r2SCAN+rVV10 run on a free-standing (112) film of 8 cation layers cut from tetragonal (P42/nmc) HfO2, indexed on a 3.6 × 3.6 × 5.2 Å cell, with 1 H2O taken up on each face per 36 Å² cell (remark: not checked against measurements; it may have no barrier to the lower form; only metastable) finished: spacing between cation layers 1 and 2 (counted from the surface, mean of both faces) = 1.660 Å, spacing between cation layers 2 and 3 (counted from the surface, mean of both faces) = 1.892 Å, spacing between cation layers 3 and 4 (counted from the surface, mean of both faces) = 1.801 Å, spacing between cation layers 4 and 5 (counted from the surface, mean of both faces) = 1.800 Å